DFT results

RhV4S8 in #2 was studied in r²SCAN, where its ρλ along the worst axis equals 461 ×10⁻¹⁶ Ω m².
Within r²SCAN, Na2B29 in Imm2 is found to have a ρλ along the worst axis of 68.5 ×10⁻¹⁶ Ω m².
Within r²SCAN, Sc6Ni2Pd in #71 is found to have a ρλ along the worst axis of 39.7 ×10⁻¹⁶ Ω m².
Within r²SCAN, Ag2TeO4 in #55 is found to have a ρλ along the worst axis of 842 ×10⁻¹⁶ Ω m².
Within r²SCAN, Tl3AlCr2Se6 in C2/m is found to have a ρλ along the worst axis of 877 ×10⁻¹⁶ Ω m² and a spin polarization P of the electric current of 66 %.
SrRh2SiAs in #107 was studied in r²SCAN, where its ρλ along the worst axis equals 19.0 ×10⁻¹⁶ Ω m².
Within r²SCAN, ordered VFe2Ge0.5Si0.5 in #123 is found to have a ρλ along the worst axis of 19.4 ×10⁻¹⁶ Ω m².
Within r²SCAN, Fe3Zn4 in P63/m is found to have a ρλ along the worst axis of 18.5 ×10⁻¹⁶ Ω m² and a spin polarization P of the electric current of 81 %.
Within r2SCAN+rVV10, Y3GeTe2 in C2/m is found to have a ρλ along the worst axis of 30.9 ×10⁻¹⁶ Ω m².
Within r²SCAN, TiW in #59 is found to have a ρλ along the worst axis of 19.5 ×10⁻¹⁶ Ω m².
Co7Ni3 in #38 was studied in r²SCAN, where its ρλ along the worst axis equals 9.05 ×10⁻¹⁶ Ω m² and its spin polarization P of the electric current equals 62 %.
Hf2Mn5B4 in #69 was studied in r²SCAN, where its ρλ along the worst axis equals 34.1 ×10⁻¹⁶ Ω m².